Computed values

We ran HSE06+SOC on electron transport in LaLiGe2 (Pnma) and found that its Seebeck coefficient α for a doping density of 1e+18/cm³ at 600 K is 6 uV/K, its Seebeck coefficient α for a doping density of 1e+19/cm³ at 600 K is 6 uV/K, its Seebeck coefficient α for a doping density of 1e+20/cm³ at 600 K is 5 uV/K and its Seebeck coefficient α for a doping density of 1e+21/cm³ at 600 K is -5 uV/K.

When electron transport in VZnAsO6 (P-31c) is calculated with HSE06+SOC, the Seebeck coefficient α for a doping density of 1e+18/cm³ at 600 K is -670 uV/K, the Seebeck coefficient α for a doping density of 1e+19/cm³ at 600 K is -473 uV/K, the Seebeck coefficient α for a doping density of 1e+20/cm³ at 600 K is -283 uV/K and the Seebeck coefficient α for a doping density of 1e+21/cm³ at 600 K is -139 uV/K.

When electron transport in pyrochlore AgSbO3 is calculated with r2SCAN+SOC (remark: The undoped crystal's own electrons and holes change the coefficient by 10 μV/K or more up to 10¹⁸ per cm³ at 900 K, and the second set's often at heavier doping and lower temperature too. Those values hang on the gap, and on giving electrons and holes the same relaxation time. r2SCAN usually makes a gap too narrow. HSE06 gives these bands a gap of 2.00 eV), the Seebeck coefficient α for a doping density of 1e+18/cm³ at 600 K is -410 uV/K, the Seebeck coefficient α for a doping density of 1e+19/cm³ at 600 K is -219 uV/K and the Seebeck coefficient α for a doping density of 1e+20/cm³ at 600 K is -73 uV/K.

We ran HSE06+SOC on holes in VCaSbO6 (P-31c) and found that its Seebeck coefficient α for a doping density of 1e+18/cm³ at 600 K is 845 uV/K, its Seebeck coefficient α for a doping density of 1e+19/cm³ at 600 K is 647 uV/K, its Seebeck coefficient α for a doping density of 1e+20/cm³ at 600 K is 448 uV/K and its Seebeck coefficient α for a doping density of 1e+21/cm³ at 600 K is 250 uV/K.

When electron transport in CdYbNa2Sb2 (Pmc21) is calculated with r2SCAN+SOC (remark: The undoped crystal's own electrons and holes change the coefficient by 10 μV/K or more up to 10²⁰ per cm³ at 300 K, up to 10²⁰ at 600 K and up to 10²¹ at 900 K, and the second set's often at heavier doping and lower temperature too. Those values hang on the overlap, and on giving electrons and holes the same relaxation time. r2SCAN can close a real gap. HSE06 gives these bands a gap of 0.68 eV), the Seebeck coefficient α for a doping density of 1e+18/cm³ at 600 K is -116 uV/K, the Seebeck coefficient α for a doping density of 1e+19/cm³ at 600 K is -116 uV/K, the Seebeck coefficient α for a doping density of 1e+20/cm³ at 600 K is -113 uV/K and the Seebeck coefficient α for a doping density of 1e+21/cm³ at 600 K is -80 uV/K.

We ran HSE06 on electron transport in PbAgNd (P63mc) and found that its Seebeck coefficient α for a doping density of 1e+18/cm³ at 600 K is -26 uV/K, its Seebeck coefficient α for a doping density of 1e+19/cm³ at 600 K is -26 uV/K, its Seebeck coefficient α for a doping density of 1e+20/cm³ at 600 K is -28 uV/K and its Seebeck coefficient α for a doping density of 1e+21/cm³ at 600 K is -31 uV/K.

We ran r2SCAN+SOC on electron transport in Sn2BaO3 (C2/c) and found that its Seebeck coefficient α for a doping density of 1e+18/cm³ at 600 K is -641 uV/K, its Seebeck coefficient α for a doping density of 1e+19/cm³ at 600 K is -443 uV/K, its Seebeck coefficient α for a doping density of 1e+20/cm³ at 600 K is -245 uV/K and its Seebeck coefficient α for a doping density of 1e+21/cm³ at 600 K is -63 uV/K.

When electron transport in TeSe3O (P1) is calculated with r2SCAN+SOC (remark: The undoped crystal's own electrons and holes change the coefficient by 10 μV/K or more up to 10¹⁸ per cm³ at 900 K, and the second set's often at heavier doping and lower temperature too. Those values hang on the gap, and on giving electrons and holes the same relaxation time. r2SCAN usually makes a gap too narrow. HSE06 gives these bands a gap of 1.70 eV), the Seebeck coefficient α for a doping density of 1e+18/cm³ at 600 K is -692 uV/K, the Seebeck coefficient α for a doping density of 1e+19/cm³ at 600 K is -494 uV/K, the Seebeck coefficient α for a doping density of 1e+20/cm³ at 600 K is -299 uV/K and the Seebeck coefficient α for a doping density of 1e+21/cm³ at 600 K is -118 uV/K.